Compound  Symmetry  System  Theory  Remark  Result
aqueous reduction reaction [Fe(C3H4N2)(H2O)5]³⁺ + e⁻ ⟶ [Fe(C3H4N2)(H2O)5]²⁺  -  ligand, in any protonation state: pyrazole  ωB97M-V/SMD//B3LYP-D4 with no outer waters and a literature proton hydration energy  this method missed its lab check; the method's mean absolute error on like measurements is 0.49 V  standard reduction potential vs SHE 1.87 V
β-Ga2O3  C2/m  Li on Ga's site next to Ti on Ga's site, charge +2, spin 3/2, on the Ga site with 4 O at a mean 1.84 Å and the Ga site with 6 O at a mean 2.00 Å, about Cs symmetry  DD-PBE0 on HSE06 geometries  the ground state is unsure  net spin on all the Ga atoms -0.06 electrons; net spin on all the Li atoms -0.01 electrons; net spin on all the O atoms 3.06 electrons; net spin on all the Ti atoms 0.00 electrons
a-InZnO (In:Zn = 2:1)  -  O atom (neighbours Zn at 1.96 Å (which has 4 O), Zn at 2.00 Å (5 O), In at 2.14 Å (4 O), In at 2.42 Å (6 O)), defect-free, melt-quenched sample 7, broadened by 1 eV, energy scale aligned to the experimental peak of ZnO  LAK with a full core hole on r2SCAN geometries  not checked against measurements; a learned potential made the glass  peak cross-section of the O K-edge absorption (1st of 3 peaks) 0.92 Mb; peak cross-section of the O K-edge absorption (2nd of 3 peaks) 0.67 Mb; peak cross-section of the O K-edge absorption (3rd of 3 peaks) 0.57 Mb
electrochemical reduction of [GeF(OH)4]⁻(aq) to [GeF(OH)2]⁻(aq) + 2 H2O by 2 e⁻ and 2 H⁺  -  -  ωB97M-V/SMD//B3LYP-D4 with 12 explicit outer waters plus a DLPNO-CCSD(T) correction found without them  the method's mean absolute error on like measurements is 0.08 V  standard reduction potential vs SHE -0.13 V
CHOH on (CH3)3CN/Mo(321) at a precoverage of 3.0 (CH3)3CN/nm²  -  cell cross-section 1.67 nm^2  r2SCAN+rVV10//rev-vdW-DF2  the same calculation in rev-vdW-DF2 missed its lab check on clean surfaces; the layer rearranges into a lower form than its reference; the search may have missed a lower arrangement of the layer; the clean surface's cell may differ in width  change in adsorption energy from the clean surface (positive if weaker) 0.18 eV
InGaZnO4 (amorphous, low density, 5.53 g/cm³)  -  O atom (neighbours Ga at 1.83 Å (which has 4 O), In at 2.16 Å (5 O), In at 2.33 Å (6 O), In at 2.44 Å (5 O); 3.4 Å from the defect) at an O vacancy with one H 2.1 Å away (charge 0; as H on metal; the missing O was bonded to 2 In and 1 Zn; the metals nearest to the vacant site are In at 2.1 Å, In at 2.1 Å, Zn at 2.4 Å, Zn at 3.6 Å and Zn at 3.6 Å)  r2SCAN  not checked against measurements; a learned potential made the glass; the structure isn't a minimum in HSE06; it may ionize in a larger cell; this form is never the stable one in HSE06  isotropic ¹⁷O hyperfine coupling -47.3 MHz; principal ¹⁷O hyperfine value (smallest in size) -41.8 MHz; principal ¹⁷O hyperfine value (middle in size) -42.0 MHz; principal ¹⁷O hyperfine value (largest in size) -58.1 MHz
a-InGaO (In:Ga = 1:2)  -  random O atom, undefected  r2SCAN with a full core hole  such values missed their lab check; a learned potential made the glass  onset of the O K-edge absorption (where the cross-section reaches 0.25 Mb, with 1 eV broadening, calibrated to ZnO's measured peak, mean over 64 sites) 532.34 eV; onset of the O K-edge absorption (where the cross-section reaches 0.25 Mb, with 1 eV broadening, calibrated to ZnO's measured peak, lowest of 64 sites) 531.20 eV; onset of the O K-edge absorption (where the cross-section reaches 0.25 Mb, with 1 eV broadening, calibrated to ZnO's measured peak, highest of 64 sites) 533.42 eV; scatter (1σ) of the onset of the O K-edge absorption (over 64 sites) 0.46 eV; onset of the O K-edge absorption (where the cross-section reaches 0.25 Mb, with 1 eV broadening, calibrated to ZnO's measured peak, mean over the 12 sites where it's bonded to 3 Ga) 532.95 eV; onset of the O K-edge absorption (where the cross-section reaches 0.25 Mb, with 1 eV broadening, calibrated to ZnO's measured peak, mean over the 16 sites where it's bonded to 2 In and 1 Ga) 531.92 eV
polar orthorhombic (Pca21) ZrO2 with Al on 3.12% of the cation sites and V on 3.12% of the cation sites  -  stress-free, one quasi-random Zr30AlVO64 cell, uniform polarization reversal with oxygen crossing the cation planes, through Pbcm  PBEsol  the same calculation in r2SCAN+rVV10 missed its lab check; real films switch at far lower fields  intrinsic coercive field from the path's steepest slope (forward) 12.8 MV/cm; intrinsic coercive field from the path's steepest slope (backward) 13.3 MV/cm